DFT-PBE gives Ta2V2Ni2C [I-4m2] a formation energy of -0.38 eV/atom. HSE06@PBE gives Al4 S3 Se3 [P2/m] a calculated energy gap of 1.29 eV. PET-OMat-S (machine-learned potential) gives NbTiV2Si4 [Pmmm] (+2% biaxial strain in the (010) plane, other dimensions held) a strain-induced change in total energy of 14.21 meV/atom and an average in-plane stress (σ_xx + σ_yy)/2 (tensile > 0) of 7.633 GPa. GFN1-xTB (tight binding) gives Ge1 N4 Si2 [Pm] (-1.6% biaxial strain in the (100) plane) an electron band mass of 1.20 m₀. DFT-PBE gives Au1 Cu2 Sn3 [Cm] (-0.75% biaxial strain in the (001) plane) a D(E) averaged from about 0.4 eV below to about 0.4 eV above E_F of 0.378 states/eV per atom, a strain-induced change in total energy of 0.764 meV/atom and an average in-plane stress (σ_xx + σ_yy)/2 (tensile > 0) of -0.823 GPa. B3LYP predicts that Sc2TaVO8 [I-4] (-3% biaxial strain in the (001) plane) has a calculated lowest direct band-gap energy E_dir of 4.465 eV. PBEsol+SOC predicts that Bi2 Pb1 Te4 [I4̄m2] (at 6 GPa) has a volume of 31.2 Å^3/atom. DFT-PBEsol predicts that Al1 Ga2 In1 P4 [Pm] (+1% biaxial strain in the (010) plane) has a calculated lowest direct band-gap energy E_dir of 0.871 eV. rev-vdW-DF2 predicts that W3MoSe8 [Pmm2] has a calculated lowest direct band-gap energy E_dir of 1.064 eV. DFT-PBE gives Pb2ZrTiO6 [P4/mmm] (started as P4/mmm) a compression modulus of 164 GPa. Measurements on PbZr0.5Ti0.5O3 (alloy) find a bulk modulus of 76 GPa (ceramic, sample possibly porous). optB88-vdW predicts that Hf1 Se6 Ta1 V1 [P3m1] has a net magnetization of 0.12 μB/atom. DFT (LDA) gives a 2D slab of Mo1 Nb2 S8 W1 (-0.5% biaxial strain in its plane) an ionization potential of 6.18 eV.